First-principles data

Crystal, Symmetry, Case, Method, Remark, Conduction-band effective mass [m0]
triclinic Hf2ZrSn3N8 (hafnium zirconium tin nitride), P1, -, PBEsol, -, 0.27
NaAg4Br5, C2/m, -, PBE, -, 0.22
trigonal Cu2GaAlO4 (copper gallium aluminum oxide), P-3m1, -, PBEsol, -, 0.55
monoclinic Ge1 O6 Si2, C2, -1.5% isotropic strain within the (001) plane, vdW-DF2, -, 0.55
tetragonal ordered W0.75Mo0.25O3, I4mm, P = 12 GPa, PBEsol, doubtful, 0.23
MgZnSSe, P3m1, +1.2% biaxial strain in the (0001) plane, PBEsol, -, 0.15
cubic perovskite RbMgF3, Pm-3m, -, LDA, -, 0.46
ZnAl2ZrN4, Pm, -, WC, -, 0.35
monoclinic HfPtS4 (hafnium platinum sulfide), P2/m, -1.5% isotropic strain within the (100) plane, r2SCAN+D3(BJ), -, 0.43
orthorhombic Ca2 Cl2 O1, Cmmm, -, r2SCAN, -, 0.89
triclinic Ge1 In1 O7 Si1 Y1, P1, -, PBEsol, -, 0.39
tetragonal Al1 Ge1 Nb1 O8 Si1, I-4m2, -, PBE, -, 1.63